{"formula": "C24H19NO5S", "sg": "P1, No. 1", "xc": "HSE", "calculated band gap [eV]": 3.67}
{"formula": "SrPd2Sn2", "sg": "C2/m", "xc": "r²SCAN", "mean Bader basin volume (Sr) [Å³]": 20.1, "mean Bader basin volume (Pd) [Å³]": 23.6, "mean Bader basin volume (Sn) [Å³]": 26.1}